r²SCAN+U predicts that Cr4O11 (#12) has a crystal density of 2.81 g cm⁻³ and an energy relative to the most stable decomposition products of 74 meV/atom.
PBE gives Ti2W3SiC4 (P63/mmc) (no spin) a crystal density of 10.68 g cm⁻³, a cohesive energy Ec of 7.54 eV atom⁻¹ and an electronic DOS g(EF) of 0.40 per eV per atom.
r2SCAN predicts that RaPb4WO8 (I-4) has an atomic volume of 21 Å3/atom.
r²SCAN+rVV10 gives Au2Hg3S4 (#50) a crystal density of 8.22 g cm⁻³, an energy relative to the most stable decomposition products of 52 meV/atom and a cohesive energy Ec of 2.60 eV atom⁻¹.